Simulation summary

* NbPt2(110) [Immm, #71], 9.1 Å thick: DFT (LDA) vacuum work function 5.12 eV
* Ga2AlNAs2 [I-4m2], (100) surface, 3.7 Å film: MS2 (remark: doubtful: it includes the strain energy of another functional's geometry) E_surf 0.61 J m-2
* cubic lithium sulfide: DFT-PBE total (electronic + ionic) dielectric constant 7.7
* PdIn [Pm-3m], (110) surface, 6.9 Å film: MACE-MPA-0 (machine-learned potential) E_surf 0.67 J m-2
* GeSi2N4 [Pm, #6], v_Ge^{0} (site 2 of 2), 28-atom host supercell: DFT-PBE (remark: doubtful) maximum atom-resolved spin moment 0.348 μB
* SnPbGe2Si2 [Cm]: DFT-PBEsol ΔEf 0.17 eV per atom
* TaNbPt2SSe7 [Pm, #6]: PBE+D3(BJ) mean atomic volume 20.4 Å³ per atom
* ZnCdTe2 [P-4m2], Bi substituting for Cd, 25% Bi: DFT (LDA) calculated occupied-unoccupied gap 0.000 eV
* Sn3GeSe4 [Cm]: r2SCAN+rVV10 (remark: doubtful: so small a gap may close between the k-points) calculated band gap Eg 0.07 eV
* Sn3S2Se4 [C2/m]: PET-OMat-S+D3(BJ) (machine-learned potential) lowest q = 0 optical phonon frequency ν_opt (minus sign if imaginary) 55.67 1/cm
* Fe2Mn(001) [I4/mmm, #139], 5.3 Å thick: DFT-PBEsol (remark: doubtful) vacuum work function 4.73 eV
* NbIrSi(100) [Pnma, #62], 9.6 Å thick: DFT-PBEsol E_surf 3.36 J m-2